* AgP3Se6 (C2): r2SCAN with spin–orbit coupling electronic band gap at the r2SCAN+SOC level 1.01 eV
* InNaCl3 (R3): r2SCAN+rVV10 E_form -1.62 eV/atom
* InCuFr2Cl6 (Fm-3m): r2SCAN+rVV10 average volume of francium atoms by Bader partitioning 37.2 Å^3, average volume of copper atoms by Bader partitioning 12.3 Å^3, average volume of indium atoms by Bader partitioning 14.3 Å^3, average volume of chlorine atoms by Bader partitioning 27.6 Å^3
* SrB2Se6 (Cmc21): HSE06 theoretical VBM–CBM gap 2.68 eV
* Rh5CsSe8 (C2/m): r²SCAN mean atoms-in-molecules (AIM) charge on Cs 0.81 e, mean atoms-in-molecules (AIM) charge on Rh 0.35 e, mean atoms-in-molecules (AIM) charge on Se -0.32 e
* Ga9Rb2Fr (I-4m2): r²SCAN formation energy relative to the convex hull 6 meV per atom, mass density 5.56 g/cc, formation enthalpy with spin-orbit coupling -0.202 eV/atom
* Zn2PtSr (Cmcm): r²SCAN Drude plasma frequency 4.41 eV, r.m.s. Fermi speed 6.00 ×10⁵ m/s, figure of merit ρ0λ 17.6 ×10⁻¹⁶ Ω m², ħω_p,min 2.86 eV, ħω_p (max) 5.29 eV, resistivity scaling figure of merit ρλ for the best axis 14.3 ×10⁻¹⁶ Ω m²
* Ag4Cu2Ca3 (C2/m): r²SCAN reflectivity (450 nm) 63 %, reflectivity (550 nm) 72 %, reflectivity (633 nm) 70 %, reflectivity (650 nm) 69 %